Computed values

formula; symmetry; method; total magnetic moment per atom [μ_B/atom]
Na3Zr2Sn2N5; #160; DFT (r2SCAN); 0.00